Simulation summary

Q: What does rMS-RPBEl give for PdPt₃ (space group I4/mmm, tetragonal) (under biaxial strain of +3% in the (001) plane) (remark: doubtful)?
A: The energy relative to the unstrained cell is 13.00 meV/atom.

Task: estimate the rSCAN result for CuLuSSe (space group P3m1, trigonal) (remark: doubtful: it includes the strain energy of another functional's geometry).
Answer: formation energy -1.46 eV per atom